1. Si(111), with one H on each top Si atom, then modified (added HF: 0.9 per nm²), recoil ejection of H from the surface, kick along the outward normal to the H atom, which has 1 H-Si bond to the surface and lies 0.69 Å below the highest atom, 1.15 nm² cell at 0 K, one trajectory after a recoil of 3.647 eV: r²SCAN molecular dynamics site-projected magnetic moment of the H (atomic spheres) at 2.15 fs 0.00 μ_B, site-projected magnetic moment of the H (atomic spheres) at 4.97 fs 0.00 μ_B, site-projected magnetic moment of the H (atomic spheres) at 9.24 fs 0.32 μ_B, site-projected magnetic moment of the H (atomic spheres) at 15.44 fs 0.36 μ_B, site-projected magnetic moment of the H (atomic spheres) at 23.7 fs 0.38 μ_B, site-projected magnetic moment of the H (atomic spheres) at 34.2 fs 0.38 μ_B